Calculated properties

At the CCSD(T)//ωB97X-D3(BJ) level, the gas-phase dissociative ionization e⁻ + SnCl3(OEt) → SnCl3 + OEt⁺ (rearranged) + 2 e⁻ (remark: not checked against measurements) shows a thermodynamic threshold energy at 0 K of 9.56 eV.

According to r2SCAN meta-GGA, a Ga atom (bonded to 4 O; 2.38 Å from the defect) at an O vacancy holding two H (charge +2; as one H on metal and a hydroxyl; the missing O was bonded to 2 Ga and 1 Zn; nearest metals Ga at 1.7 Å, Zn at 2.1 Å, Ga at 2.9 Å, Ga at 3.1 Å and Zn at 3.3 Å) in amorphous multicomponent oxide with In, Ga and Zn cations in a mole ratio of 1:2:1 (remark: such values missed their lab check; a learned potential made the glass; includes a lasting rearrangement of the glass) has a NQCC C_Q for Ga-71 of -15.1 MHz and a η_Q of 0.32.

At the r2SCAN on HSE06 geometries level, Li on Ga's site next to Mn on Ga's site in wurtzite GaN (space group P63mc) (charge +1, spin 1/2, about Cs symmetry, nucleus: N with 3 Ga at 1.94 Å, 5.13 Å from the atom with the most spin) (remark: the ground state is unsure; may not be the lowest state of this charge; may be spin-contaminated; in a test radical the isotropic part was over 25% off the all-electron value) shows an isotropic ¹⁴N hfcc of -49.5 MHz and a ¹⁴N anisotropic hyperfine constant b (A∥ = a + 2b) of -33.6 MHz.

According to r2SCAN meta-GGA, a Zn atom (bonded to 5 O; 3.95 Å from the defect) at an O vacancy with one H 6.8 Å away (charge +1; as H on metal; the missing O was bonded to 2 In, 1 Ga and 1 Zn; the metals nearest to the vacant site are Zn at 1.9 Å, In at 1.9 Å, Ga at 2.3 Å, In at 2.5 Å and In at 3.4 Å) in amorphous multicomponent oxide with In, Ga and Zn cations in a mole ratio of 3:2:1 (remark: not checked against measurements; a learned potential made the glass; includes a lasting rearrangement of the glass; without the cell's charged background, about 0.2 eV higher per unit of positive charge; with the core hole its sign may differ) has a Zn 1s BE shift (initial state only) vs. mean Zn BE of the defect-free film of -0.20 eV and an initial-state zinc 1s core-electron binding energy minus that of the same atom without the defect of 0.14 eV.

According to r2SCAN meta-GGA, an O atom (neighbours Ga at 2.02 Å (which has 4 O), In at 2.10 Å (5 O), Ga at 2.20 Å (5 O), In at 2.23 Å (5 O); 2.4 Å from the defect) at an O vacancy (charge 0; the missing O was bonded to 3 In and 1 Ga; nearest metals Ga at 1.8 Å, In at 2.0 Å, In at 2.0 Å, In at 2.8 Å and In at 3.6 Å) in amorphous InGaO_x (In/Ga = 1/2) (remark: not checked against measurements; a learned potential made the glass; with the core hole its sign may differ) has an O 1s BE shift (initial state only) vs. mean O BE of the defect-free film of 0.69 eV and an initial-state oxygen 1s core-electron binding energy minus that of the same atom without the defect of 0.32 eV.

According to r2SCAN meta-GGA, the Ga vacancy complexed with interstitial H (V(Ga)–Hᵢ) in zinc blende gallium(III) phosphide (space group F-43m) (charge -2, C3v symmetry, local vibrational mode: the 2nd highest of 3, a bend or wag of H across its bond to P, 2-fold degenerate) has a kinetic energy distribution (KED) fraction for the H atom in the defect of 0.91 and a squared amplitude of the normalized mass-weighted eigenvector on a P atom 1.42 Å from the defect H of 0.07.

According to r2SCAN+rVV10, a surface O atom (bonded to 2 Zn, and to Zn of the adsorbate; 0.2 Å above the adsorbate-free surface's top heavy atom) beside the adsorbed product of the step O-ZnMe* + H2O → O-Zn(OH)* + CH4 (earlier: ZnMe2 binds at O-H and loses Me as CH4) on hydroxylated (0001) slab of wurtzite ZnO (bridging OH: 5.6 nm⁻²) (surface coverage 0.92 nm⁻²) (remark: the slab has an unscreened polarization field; the product may have lower forms) has a d_min(O–Zn) of 2.03 Å, a d_max(O–Zn) of 2.05 Å and an interatomic distance of the O-Zn bond (substrate to adsorbate) of 1.85 Å.

According to LAK on r2SCAN geometries, an O atom (bonded to 1 In, 2 Ga and 1 Zn at 1.83 to 2.42 Å) in amorphous multicomponent oxide with In, Ga and Zn cations in a mole ratio of 2:3:1 (melt-quench model no. 7, without defects) (remark: such values missed their lab check; a learned potential made the glass) has a ¹⁷O QCC (C_Q) of 3.98 MHz.

At the r2SCAN+rVV10 level, a shorted capacitor of polar (Pca21) HfO2 (001) between RhAl(110) electrodes (8 cation planes thick, CsCl-type RhAl strained to fit the film, abrupt single-domain model, polarization counted from cubic fluorite, polarized from bottom to top, with one O moved from the film's outermost layer into the electrode at the bottom interface, one per 79 Å², neutral cell, planes counted from the interface that the polarization points away from) (remark: not checked against measurements; an electrode reconstructed) shows a Fermi-level density of states of cation layer 1 of 0.060 per eV per cation, a Fermi-level density of states of cation layer 2 of 0.0026 per eV per cation, a Fermi-level density of states of cation layer 3 of 0.00017 per eV per cation, a Fermi-level density of states of cation layer 4 of 1.5e-05 per eV per cation, a Fermi-level density of states of cation layer 5 of 2.6e-05 per eV per cation and a Fermi-level density of states of cation layer 6 of 0.00036 per eV per cation.

At the r2SCAN on HSE06 geometries level, Ga on Al's site next to a vacancy of N in wurtzite AlN (space group P63mc) (charge -2, spin 1/2, about Cs symmetry, nucleus: Al with 3 N at 1.94 to 1.96 Å, 2.71 Å from the atom with the most spin, mean of 2 alike) shows a quadrupole coupling constant C_Q(²⁷Al) of 6.20 MHz and a spin density integrated over the atom's Voronoi cell of 0.169 electrons.

At the r2SCAN+rVV10 level, the band of the scissor of SiH2 bonded to I and O (one mode per cell) at the reacting site before the step O-SiH2I* + H2O → O-SiH2(OH)* + HI (earlier: SiH2I2 binds at O-H and loses I as HI) on α-cristobalite SiO2(101) with 4.9 single silanols per nm² (1.6 nm² cell) (remark: not checked against measurements) shows an IR intensity per cell from the dynamic dipole normal to the surface of 8.3 km/mol.

At the rev-vdW-DF2 level, an ordered monolayer of the carboxylic acid C8H8O2 (R-COOH → RCOO* + ½ H2, R = benzyl) on clean Ru(0001) (4.54 molecules/nm², 2 per cell) shows a ⟨N_bonds⟩ (molecule–surface) of 2 per molecule and a mean bonding distance between oxygen in the molecule and ruthenium in the surface of 2.09 Å.

At the HSE06 ΔSCF on r2SCAN+rVV10 geometries level, a surface Zr atom (bonded to 6 O, and to N of the adsorbate; 1.0 Å below the adsorbate-free surface's top heavy atom; one of 3 alike) beside intact adsorbed ZrCp(NMe2)3 on pristine (-111) facet of m-ZrO₂ (surface coverage 0.75 nm⁻²) (remark: its lab check passed, but had no case like this; less sure for a transition metal in a compound) shows a Zr 3d5/2 CLS relative to the substrate component of -0.01 eV.

At the HSE06 hybrid DFT level, the O vacancy complexed with interstitial H (V(O)–Hᵢ) in hafnium zirconate (space group Pc) (on the O sublattice with 2 Hf and 1 Zr neighbours, average bond length 2.11 Å, total magnetization 0 μB for q = +3 and 1 μB for q = +2) (remark: one charge is never the lowest (negative U); the pair isn't bound at some charges; such values missed their lab check) shows a photoluminescence linewidth at 0 K for recombination of a conduction-band electron with the defect in charge state +3 of 0.48 eV.

According to ωB97M-V with measured sublimation enthalpies, the reaction Ir(cod)Cp(g) + 67/4 O2(g) → Ir(s) + 12 CO2(g) + CO(g) + 17/2 H2O(g) (cod: 1,5-cyclooctadiene) (remark: this method missed its lab check) has a heat of reaction at 298 K (ΔH) of -71.95 eV.

At the HSE06 on r2SCAN geometries level, an O atom (bonded to 1 In, 2 Ga and 1 Zn; 3.34 Å from the defect) at interstitial H (charge -1; as H on metal; nearest metals Zn at 1.7 Å, In at 1.9 Å, Zn at 2.9 Å, Zn at 3.4 Å and Ga at 3.5 Å) in amorphous multicomponent oxide with In, Ga and Zn cations in a mole ratio of 2:1:3 (remark: such values missed their lab check; a learned potential made the glass; usually not the lowest form at this charge; includes a lasting rearrangement of the glass) shows a ¹⁷O QCC (C_Q) of 2.58 MHz.